Computed values

crystal, space group, case, method, substitution energy [eV]
Rb2LiInF6, Fm-3m, "Rb-site Sr, on 1 of 8 sublattice sites", r2SCAN+D3(BJ), -0.04
Mg2YPd5, I4/mmm, "Mg-site In, on 1 of 8 sublattice sites", PET-OMAD-S (machine-learned potential), 0.08
cobalt metal, Fm-3m, "substitutional In dopant, on 1 of 27 sublattice sites", PET-OMat-S (machine-learned potential), 0.83
Heusler MnCo2Si, Fm-3m, "Si-site Ga, on 1 of 8 sublattice sites", DFT-r2SCAN, 0.95
V3B2, P4/mbm, "vanadium-site Ag (6-fold site), on 1 of 18 sublattice sites", PET-OMat-S (machine-learned potential), 4.59
BeH2O2, P212121, "As substituting for O (site 2 of 2), 1 in 16", DFT-PBEsol, 7.33
L12 TaRh3, -, "Ta-site Cd, on 1 of 8 sublattice sites", PET-OMat-S (machine-learned potential), 2.66
Hf2SnGeO8, Pm, "Sn-site Ga, on 1 of 4 sublattice sites", DFT-PBEsol, 1.41
CdO, Fm-3m, "W substituting for Cd, 1 in 16", DFT-PBEsol, 0.09
CaAgCu4, F-43m, "Ca-site Hf, on 1 of 4 sublattice sites", MACE-MPA-0 (machine-learned potential), 0.02
Mg2LaPd2, I4/mmm, "La-site Gd, on 1 of 5 sublattice sites", DFT-PBEsol, 0.12
LaAg3Al2, P6/mmm, "Al-site Si, on 1 of 12 sublattice sites", DFT-r2SCAN, 0.49